DFT results

Within DFT (r2SCAN), an unbroken Si–Si bond near the interface of SiO2 with relaxed Si0.5Ge0.5(001) (0.7 Å into the Si0.5Ge0.5 from interface 2, total charge 0, reaction: Si-Si + H2 → Si-H + H-Si) (remark: one path at one site in one model; only H's modes are counted; not checked against measurements) is found to have a change in forward barrier height due to zero-point energy, for hydrogen of -0.015 eV, a zero-point energy correction to the forward activation energy, with deuterium of -0.011 eV, a zero-point energy correction to the reverse barrier for hydrogen of -0.068 eV, a ZPE(transition state) − ZPE(final state) for deuterium of -0.048 eV, a ΔE_ZPE (reaction, H) of 0.053 eV and a zero-point vibrational energy (ZPVE) correction to the energy of reaction, deuterium case of 0.038 eV.
Within DFT (r2SCAN), a regular Ga–O bond near the SiO2/GaN interface on the polar faces (0.0 Å into the GaN from interface 1, the Ga face, (0001), of GaN against SiO2, total charge 0, reaction: Ga-O + H2 → Ga-H + H-O) (remark: one path at one site in one model; an end point may not be fully relaxed; only H's modes are counted; not checked against measurements) is found to have a change in forward barrier height due to zero-point energy, for hydrogen of 0.036 eV, a zero-point energy correction to the forward activation energy, with deuterium of 0.026 eV, a zero-point energy correction to the reverse barrier for hydrogen of -0.096 eV, a ZPE(transition state) − ZPE(final state) for deuterium of -0.068 eV, a ΔE_ZPE (reaction, H) of 0.132 eV and a zero-point vibrational energy (ZPVE) correction to the energy of reaction, deuterium case of 0.093 eV.
the reaction Ru(chd)(CO)3* → Ru(chd)(CO)2* + CO* on Ru(10-15) (chd: 1,3-cyclohexadiene) was studied in rev-vdW-DF2 (remark: the barrier may be far too high, as the path may not begin at the reactant's lowest pose; it probably has a faster way to split), where its zero-point energy correction to the forward activation energy equals 0.02 eV.
Within DFT (r2SCAN), a regular Si-N bond near the interface of nitrided SiO2 on Si(001) (0.0 Å into the amorphous SiO2 from interface 2, total charge 0, reaction: Si-N + H2 → Si-H + H-N) (remark: one path at one site in one model; only H's modes are counted; not checked against measurements) is found to have a change in forward barrier height due to zero-point energy, for hydrogen of -0.003 eV, a zero-point energy correction to the forward activation energy, with deuterium of -0.002 eV, a zero-point energy correction to the reverse barrier for hydrogen of -0.129 eV, a ZPE(transition state) − ZPE(final state) for deuterium of -0.091 eV, a ΔE_ZPE (reaction, H) of 0.126 eV and a zero-point vibrational energy (ZPVE) correction to the energy of reaction, deuterium case of 0.089 eV.
an O vacancy near the interface of amorphous La2O3 on amorphous HfO2 (2.3 Å into the amorphous La2O3 from interface 1, total charge +1, reaction: H in the O vacancy → the vacancy + H on a nearby anion) was studied in DFT (r2SCAN) (remark: one path at one site in one model; only H's modes are counted; not checked against measurements), where its change in forward barrier height due to zero-point energy, for hydrogen equals -0.022 eV, its zero-point energy correction to the forward activation energy, with deuterium equals -0.016 eV, its zero-point energy correction to the reverse barrier for hydrogen equals -0.142 eV, its ZPE(transition state) − ZPE(final state) for deuterium equals -0.100 eV, its ΔE_ZPE (reaction, H) equals 0.120 eV and its zero-point vibrational energy (ZPVE) correction to the energy of reaction, deuterium case equals 0.085 eV.
Within DFT (r2SCAN), an O vacancy near the interface of La-doped HfO2/SiO2 on Si(001) (4.8 Å into the amorphous HfO2 from interface 2, the first interface of SiO2 with HfO2, total charge 0, reaction: the O vacancy + H2 → 2 H on its cations) (remark: one path at one site in one model; the reactants have a lower arrangement; only H's modes are counted; not checked against measurements) is found to have a change in forward barrier height due to zero-point energy, for hydrogen of -0.038 eV, a zero-point energy correction to the forward activation energy, with deuterium of -0.027 eV, a zero-point energy correction to the reverse barrier for hydrogen of -0.032 eV, a ZPE(transition state) − ZPE(final state) for deuterium of -0.023 eV, a ΔE_ZPE (reaction, H) of -0.006 eV and a zero-point vibrational energy (ZPVE) correction to the energy of reaction, deuterium case of -0.004 eV.
a Si-centred dangling bond with mixed Si₂Ge back-bonding in HfO2/SiO2/Si0.75Ge0.25(001) strained to Si (0.4 Å into the Si0.75Ge0.25 from interface 1, the upper (001) face of Si0.75Ge0.25 against SiO2, total charge -1, reaction: Si-H + H in a bond of the channel → bare Si + H2) was studied in DFT (r2SCAN) (remark: one path at one site in one model; the bonds that change differ from those named; only H's modes are counted; the same calculation in HSE06 missed its lab check), where its change in forward barrier height due to zero-point energy, for hydrogen equals -0.129 eV, its zero-point energy correction to the forward activation energy, with deuterium equals -0.091 eV, its zero-point energy correction to the reverse barrier for hydrogen equals -0.091 eV, its ZPE(transition state) − ZPE(final state) for deuterium equals -0.064 eV, its ΔE_ZPE (reaction, H) equals -0.038 eV and its zero-point vibrational energy (ZPVE) correction to the energy of reaction, deuterium case equals -0.027 eV.
Al2O3/In0.5Ga0.5As(110) interface with a nearby oxygen vacancy (2.3 Å into the amorphous Al2O3 from interface 1, the upper (110) face of In0.5Ga0.5As against Al2O3, total charge +1, reaction: H in the O vacancy → the vacancy + H on a nearby anion) was studied in DFT (r2SCAN) (remark: one path at one site in one model; only H's modes are counted; not checked against measurements), where its change in forward barrier height due to zero-point energy, for hydrogen equals -0.061 eV, its zero-point energy correction to the forward activation energy, with deuterium equals -0.043 eV, its zero-point energy correction to the reverse barrier for hydrogen equals -0.147 eV, its ZPE(transition state) − ZPE(final state) for deuterium equals -0.104 eV, its ΔE_ZPE (reaction, H) equals 0.086 eV and its zero-point vibrational energy (ZPVE) correction to the energy of reaction, deuterium case equals 0.061 eV.
Within DFT (r2SCAN), an In dangling bond (backed by two As and one O) near the interface of Al2O3 on In-terminated InAs(001) (0.7 Å into the InAs from interface 2, the lower cation-terminated (001) face of InAs against Al2O3, total charge +1, reaction: In-H + H on an anion → bare In + H2) (remark: one path at one site in one model; only H's modes are counted, with one too many at the saddle; not checked against measurements) is found to have a change in forward barrier height due to zero-point energy, for hydrogen of -0.069 eV, a zero-point energy correction to the forward activation energy, with deuterium of -0.049 eV, a zero-point energy correction to the reverse barrier for hydrogen of -0.010 eV, a ZPE(transition state) − ZPE(final state) for deuterium of -0.007 eV, a ΔE_ZPE (reaction, H) of -0.059 eV and a zero-point vibrational energy (ZPVE) correction to the energy of reaction, deuterium case of -0.042 eV.
Within DFT (r2SCAN), an As dangling bond (backed by two Ga) near the interface of Al2O3 on As-terminated GaAs(001) (0.7 Å into the GaAs from interface 1, the upper As-terminated (001) face of GaAs against Al2O3, total charge 0, reaction: among the atoms of As• + HCl, a step that breaks Cl-H and forms As-H and Al-Cl) (remark: one path at one site in one model; a more direct path may be much lower; only H's modes are counted; not checked against measurements) is found to have a change in forward barrier height due to zero-point energy, for hydrogen of -0.032 eV, a zero-point energy correction to the forward activation energy, with deuterium of -0.023 eV, a zero-point energy correction to the reverse barrier for hydrogen of -0.071 eV, a ZPE(transition state) − ZPE(final state) for deuterium of -0.050 eV, a ΔE_ZPE (reaction, H) of 0.039 eV and a zero-point vibrational energy (ZPVE) correction to the energy of reaction, deuterium case of 0.028 eV.
Within DFT (r2SCAN), a threefold-coordinated Ga atom with one dangling bond and three N neighbours, near the interface between HfO2 and GaN(0001) (0.7 Å into the GaN from interface 1, the Ga face, (0001), of GaN against HfO2, total charge 0, reaction: Ga-H + H′2 → Ga-H′ + HH′) (remark: one path at one site in one model; only H's modes are counted; not checked against measurements) is found to have a change in forward barrier height due to zero-point energy, for hydrogen of -0.047 eV, a zero-point energy correction to the forward activation energy, with deuterium of -0.033 eV, a zero-point energy correction to the reverse barrier for hydrogen of -0.047 eV, a ZPE(transition state) − ZPE(final state) for deuterium of -0.033 eV, a ΔE_ZPE (reaction, H) of 0.000 eV and a zero-point vibrational energy (ZPVE) correction to the energy of reaction, deuterium case of 0.000 eV.
Within DFT (r2SCAN), an Al-N3 dangling bond near the polar Al0.25Ga0.75N/Si3N4 interfaces (0.7 Å into the Al0.25Ga0.75N from interface 1, the metal face, (0001), of Al0.25Ga0.75N against Si3N4, total charge 0, reaction: Al-H → bare Al + H on a nearby anion) (remark: one path at one site in one model; only H's modes are counted; not checked against measurements) is found to have a change in forward barrier height due to zero-point energy, for hydrogen of -0.056 eV, a zero-point energy correction to the forward activation energy, with deuterium of -0.040 eV, a zero-point energy correction to the reverse barrier for hydrogen of -0.131 eV, a ZPE(transition state) − ZPE(final state) for deuterium of -0.092 eV, a ΔE_ZPE (reaction, H) of 0.074 eV and a zero-point vibrational energy (ZPVE) correction to the energy of reaction, deuterium case of 0.053 eV.
a regular Al–O bond near the SiO2/Al0.25Ga0.75N interface on the polar faces (0.1 Å into the amorphous SiO2 from interface 1, the metal face, (0001), of Al0.25Ga0.75N against SiO2, total charge 0, reaction: Al-O + H2 → Al-H + H-O) was studied in DFT (r2SCAN) (remark: one path at one site in one model; the reactants have a lower arrangement; only H's modes are counted; not checked against measurements), where its change in forward barrier height due to zero-point energy, for hydrogen equals -0.031 eV, its zero-point energy correction to the forward activation energy, with deuterium equals -0.022 eV, its zero-point energy correction to the reverse barrier for hydrogen equals -0.085 eV, its ZPE(transition state) − ZPE(final state) for deuterium equals -0.060 eV, its ΔE_ZPE (reaction, H) equals 0.055 eV and its zero-point vibrational energy (ZPVE) correction to the energy of reaction, deuterium case equals 0.039 eV.
Within DFT (r2SCAN), a regular O atom near the interface of amorphous SiO2 on rutile SnO2(101) (3.7 Å into the amorphous SiO2 from interface 1, total charge +1, reaction: O-H → H on another O, sought towards the channel's middle) (remark: one path at one site in one model; a higher saddle may be missing; the reactants have a lower arrangement; only H's modes are counted; not checked against measurements) is found to have a change in forward barrier height due to zero-point energy, for hydrogen of -0.021 eV, a zero-point energy correction to the forward activation energy, with deuterium of -0.015 eV, a zero-point energy correction to the reverse barrier for hydrogen of -0.019 eV, a ZPE(transition state) − ZPE(final state) for deuterium of -0.013 eV, a ΔE_ZPE (reaction, H) of -0.003 eV and a zero-point vibrational energy (ZPVE) correction to the energy of reaction, deuterium case of -0.002 eV.
V_O near the interface of amorphous Al2O3 deposited on monolayer MoS2 (1.5 Å into the amorphous Al2O3 from interface 1, total charge +2, reaction: H in the O vacancy + H on a nearby anion → the vacancy + H2) was studied in r2SCAN+rVV10 (remark: one path at one site in one model; may include a change elsewhere in the stack; the products have a lower arrangement; only H's modes are counted; not checked against measurements), where its change in forward barrier height due to zero-point energy, for hydrogen equals -0.111 eV, its zero-point energy correction to the forward activation energy, with deuterium equals -0.078 eV, its zero-point energy correction to the reverse barrier for hydrogen equals -0.001 eV, its ZPE(transition state) − ZPE(final state) for deuterium equals -0.001 eV, its ΔE_ZPE (reaction, H) equals -0.110 eV and its zero-point vibrational energy (ZPVE) correction to the energy of reaction, deuterium case equals -0.078 eV.